DFT results

## tetragonal AlV2Ti (space group No. 123)
r2SCAN results
largest spin moment within a sphere: 1.44 μB
mean spin splitting in the top 1 eV of filled states: 0.253 eV
mean spin splitting in the bottom 1 eV of empty states: 0.26 eV
largest spin polarisation of a current: 10 %

## Tl2ZrW3O12 (space group R-3m)
r2SCAN results
field gradient Vzz (W): -21.0 ×10²¹ V/m²
field gradient's asymmetry (W): 0.64